First-principles data

With GGA-PBEsol, we obtain for TaNb3Mn2 [Fmm2] an energy of mixing from Nb2Mn and Ta2Mn in the I4/mcm structure of 0.087 meV/atom, a Poisson's ratio (Hill average) of 0.416, a longitudinal speed of sound in a polycrystal of 4.912 km/s, a transverse speed of sound in a polycrystal of 1.861 km/s and an elastic Debye temperature of 252.0 K.